When Hf3AlN(001) on ZnSe(110) is calculated with r2SCAN+rVV10, the shortest interatomic distance across the interface is 2.55 angstrom and the interfacial dipole energy is -0.412 eV.
When BeAl2O4(100) covered by CuZn(110) is calculated with r2SCAN+rVV10, the interfacial spacing d is 1.84 angstrom.
We ran DFT-r2SCAN on the (011) InB3O6 surface in Ibam and found that its ionization potential is 8.41 eV.
We ran r2SCAN+rVV10 on MgAl2Se4/PbI2 bilayer and found that its binding energy per unit area is 9.57 meV/Å^2, its vdW gap width is 3.67 angstrom and its interface dipole potential step is 0.00187 eV.
We ran r2SCAN+rVV10 with HSE06 band edges on P63mc ZnO(10-10) on I41/amd CaCrO4(110) and found that its VBO (ZnO relative to CaCrO4) is 1.48 eV and its CBO (ZnO relative to CaCrO4) is 0.439 eV.
When a film of hexagonal Si3N4(0001) on Li2Se(111), lattice match 2 is calculated with r2SCAN+rVV10 with HSE06 band edges, the VBO (Si3N4 relative to Li2Se) is 0.0769 eV and the CBO (Si3N4 relative to Li2Se) is 2.19 eV.
We ran DFT-r2SCAN on HfTi2N2 in Immm and found that its net magnetization is 0.00 μ_B/atom.
We ran r2SCAN+rVV10 with HSE06 band edges on Ti2AlC(0001) on a Cs2PtCl6(100) substrate, lattice match 2 (remark: this method failed a lab check: a barrier's change between two metals on one substrate) and found that its ΦBn is 1.45 eV and its ΦBp is 1.70 eV.
We ran r2SCAN+rVV10 on P63/mcm Zr5Si3(10-10) on P-4m2 HgCdTe2(100) [zincblende (110)] and found that its shortest interatomic distance across the interface is 2.88 angstrom and its interfacial dipole energy is -0.893 eV.
When a film of SiGe(110) on Zr3GeO8(101) is calculated with r2SCAN+rVV10 with HSE06 band edges, the VBO (SiGe relative to Zr3GeO8) is 3.79 eV and the CBO (SiGe relative to Zr3GeO8) is -0.915 eV.
We ran r2SCAN+rVV10 on the Zr5P2Te4 homobilayer and found that its normal interface stiffness (Knn) is 43.6 GPa/nm, its tangential interface stiffness (Kt) is 16.3 GPa/nm and its gap between the layers' outermost nuclei is 3.30 angstrom.
We ran r2SCAN+rVV10 on Pb(110) on CoCr2O4(110) (remark: this method failed a lab check: work of separation) and found that its work of interfacial separation is 1.20 J/m².
When SnSe2/ZrS3 bilayer is calculated with r2SCAN+rVV10 with HSE06 band edges, the CBO (SnSe2 relative to ZrS3) is -0.392 eV.
We ran r2SCAN+rVV10 on MoP(0001) on Li2O(111) (remark: this method failed a lab check: work of separation) and found that its work of interfacial separation is 2.06 J/m².
When Gd2BiO2(101) on an Y2O3(110) substrate is calculated with r2SCAN+rVV10 with HSE06 band edges (remark: this method failed a lab check: a barrier's change between two metals on one substrate; 4f levels left out), the ΦBn is 2.11 eV and the ΦBp is 3.57 eV.
When RuAl(100) on LaOS(110), lattice match 2 is calculated with r2SCAN+rVV10 (remark: this method failed a lab check: work of separation), the work of interfacial separation is 2.61 J/m².
When Fm-3m AgBr(100) on P63/mmc LiO(10-12) is calculated with r2SCAN+rVV10, the work of interfacial separation is 0.720 J/m², the shortest interatomic distance across the interface is 2.29 angstrom and the interfacial dipole energy is 0.422 eV.
When the single-layer α-In2Se3 (octahedral In down)/Ti(0001) interface is calculated with r2SCAN+rVV10 with HSE06 band edges (remark: the sheet didn't stay whole; this method failed a lab check: a barrier's change between two contacts, against spectra), the ΦBn is 0.597 eV and the ΦBp is 0.941 eV.
We ran r2SCAN+rVV10 on KMgF3(100) on InAs(100) and found that its work of interfacial separation is 0.378 J/m², its shortest interatomic distance across the interface is 2.51 angstrom and its interfacial dipole energy is -0.945 eV.
When I-42d CuInS2(101) on P63mc InN(11-20) is calculated with r2SCAN+rVV10, the work of interfacial separation is 1.05 J/m², the shortest interatomic distance across the interface is 1.87 angstrom and the interfacial dipole energy is 0.747 eV.
We ran r2SCAN+rVV10 with HSE06 band edges on a film of perovskite CaSnO3(100) on rhombohedral LaAlO3(10-14) and found that its VBO (CaSnO3 relative to LaAlO3) is -0.693 eV and its CBO (CaSnO3 relative to LaAlO3) is -1.73 eV.
We ran r2SCAN+rVV10 on VN(100) on TeO2(101) and found that its shortest interatomic distance across the interface is 2.06 angstrom and its interfacial dipole energy is -0.484 eV.
We ran r2SCAN+rVV10 on Pt(111) on SiO2(0001) (quartz structure) (remark: this method failed a lab check: a work of adhesion's change between two substrates) and found that its work of separation (WoS) is 0.400 J/m², its adhesion energy Wad (capped at twice the metal's surface energy) is 0.402 J/m² and its contact angle θ is 144 °.
When YPt3(100) on a tetragonal BaTiO3(100) substrate is calculated with r2SCAN+rVV10 with HSE06 band edges (remark: this method failed a lab check: a barrier's change between two metals on one substrate), the ΦBn is 0.355 eV and the ΦBp is 2.93 eV.
We ran r2SCAN+rVV10 on Ti3Al(0001) on Li3P(0001) (remark: this method failed a lab check: work of separation) and found that its work of interfacial separation is 1.27 J/m².
When F-43m CdTe(110) on Fm-3m CaTe(100) is calculated with r2SCAN+rVV10, the work of interfacial separation is 0.422 J/m², the shortest interatomic distance across the interface is 2.99 angstrom and the interfacial dipole energy is 0.843 eV.
When a film of cubic CdS(110) on Sc4C3(110) is calculated with r2SCAN+rVV10 with HSE06 band edges, the VBO (CdS relative to Sc4C3) is -2.46 eV and the CBO (CdS relative to Sc4C3) is -1.32 eV.
We ran r2SCAN+rVV10 on Cu(111) on LiNbO3(11−20) (lithium niobate structure) and found that its interfacial spacing d is 1.79 angstrom.
We ran DFT-r2SCAN on InAlN2 in Pna21 and found that its average volume per atom is 12.7 A^3/atom.
We ran r2SCAN+rVV10 on P-3m1 ZrSe2(0001) on Pm-3m RbAu(110) and found that its work of interfacial separation is 0.409 J/m², its shortest interatomic distance across the interface is 2.90 angstrom and its interfacial dipole energy is 1.72 eV.
When Fm-3m NaI(110) on F-43m AlP(110) is calculated with r2SCAN+rVV10 with HSE06 band edges, the VBO (NaI relative to AlP) is -0.718 eV and the CBO (NaI relative to AlP) is 1.49 eV.
When a film of Nd2O2S(0001) on Rb2SnCl6(111) is calculated with r2SCAN+rVV10 with HSE06 band edges (remark: 4f levels left out), the VBO (Nd2O2S relative to Rb2SnCl6) is 2.72 eV and the CBO (Nd2O2S relative to Rb2SnCl6) is 2.84 eV.